Calculated properties

When CaPb2Br6 (No. 12) is calculated with r²SCAN+rVV10, the mean nearest-neighbour (NN) separation for bromine is 2.915 angstrom.
We ran r²SCAN+rVV10 on WTlOBr4 (No. 12) and found that its mean nearest-neighbour (NN) separation for bromine is 2.516 angstrom.
When CsTlCu2BrCl3 (No. 1) is calculated with r2SCAN, the mean nearest-neighbour (NN) separation for bromine is 2.251 angstrom.
We ran r2SCAN on CsVOBr4 (No. 5) and found that its mean nearest-neighbour (NN) separation for bromine is 2.437 angstrom.